Simulation summary

- Cu diffusion in bulk hcp Ru: RPBE (remark: the same calculation in r2SCAN missed its lab check) relative energy of substitutional Cu, referenced to the most stable Cu state there 0.00 eV, energy difference between the substitutional Cu–vacancy pair on Ru sites and the most stable state of Cu there 2.45 eV
- copper diffusing along a symmetric Σ3 (111)[1-10] tilt boundary in FCC aluminum: DFT-r2SCAN (remark: this method missed its lab check) relative energy of substitutional Cu, referenced to the most stable Cu state there 0.00 eV, energy difference between the substitutional Cu–vacancy pair on Al sites and the most stable state of Cu there 0.67 eV, ΔE of the Cu interstitial or interstitialcy vs. the most stable Cu configuration there 1.64 eV
- transgranular (lattice) diffusion of Cu in fcc Au: DFT-PBEsol (remark: the same calculation in r2SCAN missed its lab check) relative energy of substitutional Cu, referenced to the most stable Cu state there 0.00 eV, energy difference between the substitutional Cu–vacancy pair on Au sites and the most stable state of Cu there 0.60 eV